Compound, Symmetry, experimental value, Theory, Heat of formation [eV/atom]
MnPd4Ag, C2/m, -, DFT (r2SCAN), -0.23
CoGeNb2, P2_1/m, -, DFT (r2SCAN), -0.31
ZrCrSi2, Pbam, -, DFT (r2SCAN), -0.57
Ba3Ce2N6Np, C2/m, -, DFT (r2SCAN), -1.26
Au8CaGa4, I4/mmm, -, DFT (r2SCAN), -0.28
Br2H6MnN2, C2/m, "Br2H6MnN2 (phase not stated): formation enthalpy -154.7 kcal/mol (single crystal, 298.15 K)", r2SCAN+U+rVV10, -0.70
C2Hf8O, C2/m, -, DFT (r2SCAN), -0.88
C22H28Br2N4O2PtS2, P-1, -, r2SCAN+rVV10, -0.18